Calculated properties

1. D019 MoCo3 (P63/mmc), -3% uniaxial strain along [1-100], other dimensions held: SevenNet-0 (machine-learned potential) E_strain 13.56 meV atom⁻¹, longitudinal stress in uniaxial tension (+) or compression (−) -13.06 GPa
2. Be3Zn3S4Te2 (P3m1), +0.75% biaxial strain in the (0001) plane: r2SCAN E_strain 1.102 meV atom⁻¹, average in-plane stress (σ_xx + σ_yy)/2 (tensile > 0) 1.197 GPa